DFT results

diffusion Monte Carlo on cohesion (with LDA's fixed nodes, against r²SCAN) gives the magnesium beryllium phosphide MgBe5P4 in P2/m a correction by diffusion Monte Carlo to the cohesive energy of -0.28 eV per atom. diffusion Monte Carlo on cohesion (with LDA's fixed nodes, against r²SCAN) predicts that KCa2(HPO4)(H2PO4)3·2H2O in P1 has a correction by diffusion Monte Carlo to the cohesive energy of -0.03 eV per atom. diffusion Monte Carlo on cohesion (with LDA's fixed nodes, against r²SCAN) predicts that YScO3 in Pnma has a correction by diffusion Monte Carlo to the cohesive energy of 0.03 eV per atom. diffusion Monte Carlo on cohesion (with LDA's fixed nodes, against r²SCAN+rVV10) gives α-tellurium(IV) oxide in P4_12_12 a correction by diffusion Monte Carlo to the cohesive energy of -0.33 eV per atom.